Computed values

Crystal	Functional	Bulk modulus [GPa]
antiperovskite InLa3O	r²SCAN	70